Calculated properties

Task: estimate the r2SCAN result for BaSr2O3 [P-3m1].
Answer: volume 18.5 Å³/atom